Relaxed structures from a DFT study of the reaction SiH3N(CH3)2* → N(CH3)2* + SiH3* on Ru/Si-terminated CsCl-type RuSi(110) precovered with 16.5 Ru per nm²

They can include metastable forms and reference structures, such as a clean host or a free molecule. Learned potentials proposed many of the starting structures, and made any amorphous part.

A slab (Ru48Si32), relaxed in rev-vdW-DF2 with the first 32 atoms held:
80
Lattice="10.1525 0 0 -3.3842 9.5719 0 0 0 27.5" pbc="T T F"
Ru 0.846 1.196 6
Si 3.384 1.196 6
Ru 5.922 1.196 6
Si 8.46 1.196 6
Si 0 3.59 6
Ru 2.538 3.59 6
Si 5.076 3.59 6
Ru 7.614 3.59 6
Ru -0.846 5.982 6
Si 1.692 5.982 6
Ru 4.23 5.982 6
Si 6.768 5.982 6
Si -1.692 8.375 6
Ru 0.846 8.375 6
Si 3.384 8.375 6
Ru 5.922 8.375 6
Si 0 0 8.072
Ru 2.538 0 8.072
Si 5.076 0 8.072
Ru 7.614 0 8.072
Ru -0.846 2.393 8.072
Si 1.692 2.393 8.072
Ru 4.23 2.393 8.072
Si 6.768 2.393 8.072
Si -1.692 4.786 8.072
Ru 0.846 4.786 8.072
Si 3.384 4.786 8.072
Ru 5.922 4.786 8.072
Ru -2.538 7.179 8.072
Si 0 7.179 8.072
Ru 2.538 7.179 8.072
Si 5.076 7.179 8.072
Ru 0.885 1.169 10.123
Si 3.389 1.202 10.137
Ru 5.961 1.169 10.123
Si 8.465 1.202 10.137
Si -0.004 3.583 10.137
Ru 2.5 3.617 10.123
Si 5.072 3.584 10.137
Ru 7.576 3.617 10.123
Ru -0.807 5.955 10.123
Si 1.697 5.988 10.137
Ru 4.269 5.955 10.123
Si 6.773 5.988 10.137
Si -1.696 8.369 10.137
Ru 0.808 8.402 10.123
Si 3.38 8.369 10.137
Ru 5.884 8.402 10.123
Ru -0.845 2.392 12.084
Ru 4.232 2.392 12.083
Ru -2.537 7.178 12.085
Ru 2.539 7.179 12.084
Si 0.001 0 12.236
Si 5.077 -0.001 12.239
Si 1.692 2.393 12.237
Si 6.769 2.392 12.238
Si -1.692 4.786 12.237
Si 3.384 4.786 12.237
Si 0 7.179 12.237
Si 5.077 7.178 12.236
Ru 2.539 0 12.268
Ru 7.614 0 12.267
Ru 0.848 4.785 12.268
Ru 5.923 4.785 12.268
Ru 0.697 1.3 14.146
Ru 5.77 1.305 14.148
Ru 2.695 3.479 14.146
Ru 7.766 3.485 14.146
Ru -0.989 6.084 14.144
Ru 4.084 6.089 14.146
Ru 0.994 8.267 14.146
Ru 6.069 8.271 14.143
Ru 3.257 1.014 14.57
Ru 8.333 1.016 14.567
Ru 0.131 3.767 14.567
Ru 5.207 3.771 14.57
Ru 1.569 5.8 14.567
Ru 6.645 5.804 14.566
Ru -1.566 8.552 14.566
Ru 3.51 8.555 14.566
